Computed values

At the DFT-r2SCAN level, LN [R3c] (LiNbO3-type structure, in tension along [10-11], other stresses relaxed) (remark: past the first instability in r2SCAN) shows a length of the most stretched Li–O bond at 9.4% tensile strain of 2.507 Å.